Calculations on InTl3P2Sb2 (C2, #5) with PET-OMAD-S (machine-learned potential) yield a formation energy per atom of 0.13 eV/atom.
Calculations on ThMgIBr5 (Cm, #8) with rVV10 yield a formation energy per atom of -1.81 eV/atom.
With MS2, we obtain for InWTi2 (P4/mmm, #123) (remark: doubtful: it includes the strain energy of another functional's geometry) a formation energy per atom of -0.21 eV/atom.
With r²SCAN, we obtain for Ga2AgLa (R-3m, #166) a formation energy per atom of -0.52 eV/atom.
Calculations on AgVZr (P4/nmm, #129) with MS2 yield a formation energy per atom of -0.02 eV/atom.
Calculations on MoV2O8 (Cm, #8) with LDA (remark: doubtful: it includes the strain energy of another functional's geometry) yield a formation energy per atom of -2.44 eV/atom.
Calculations on TlPSSe2 (Immm, #71) with PBEsol yield a formation energy per atom of -0.22 eV/atom.
Calculations on MoNb2 (I4/mmm, #139) with HSE06 (remark: doubtful: it includes the strain energy of another functional's geometry) yield a formation energy per atom of -0.11 eV/atom.
With LDA, we obtain for Ca2MgTe3 (P-3m1) (remark: doubtful: it includes the strain energy of another functional's geometry) a formation energy per atom of -1.39 eV/atom.
Calculations on Pd2Zr2Ca (I4/mmm, #139) with rev-vdW-DF2 yield a formation energy per atom of -0.41 eV/atom.
Calculations on HgZn3Mg4As4 (P1, #1) with LDA (remark: doubtful: it includes the strain energy of another functional's geometry) yield a formation energy per atom of -0.27 eV/atom.
With PET-OMat-S (machine-learned potential), we obtain for Hg3MgSe2Te2 (Cmm2, #35) a formation energy per atom of -0.38 eV/atom.
With r²SCAN, we obtain for ordered Mg0.25Cd0.75S (P-43m, #215) a formation energy per atom of -1.01 eV/atom.
Calculations on VRhGe (F-43m) with HSE06 yield a formation energy per atom of -0.60 eV/atom.
With HSE06, we obtain for In2SiO5 (Cmcm, #63) (remark: doubtful: it includes the strain energy of another functional's geometry) a formation energy per atom of -1.92 eV/atom.
Calculations on ZnBaGeSi2 (I-4m2, #119) with r2SCAN+SOC yield a formation energy per atom of -0.22 eV/atom.
Calculations on Au6Nb2Ta (R-3m, #166) with PBEsol yield a formation energy per atom of -0.18 eV/atom.
With PBEsol, we obtain for Ni2PtCoFe2 (P4mm, #99) a formation energy per atom of -0.01 eV/atom.
Calculations on CuSb2 (Pnnm, #58) with PBEsol yield a formation energy per atom of 0.05 eV/atom.
With r2SCAN+rVV10, we obtain for TiHf2S6 (C2/m, #12) a formation energy per atom of -1.77 eV/atom.
Calculations on TiPt6Pd (P4/mmm) with PBEsol yield a formation energy per atom of -0.50 eV/atom.
Calculations on K2HgSe (Fm-3m) with PBEsol yield a formation energy per atom of -0.75 eV/atom.
With PET-OMat-S (machine-learned potential), we obtain for GaCoGe (F-43m, #216) a formation energy per atom of -0.16 eV/atom.
With LDA, we obtain for AlPdTi (P6_3/mmc, #194) (remark: doubtful: it includes the strain energy of another functional's geometry) a formation energy per atom of -0.71 eV/atom.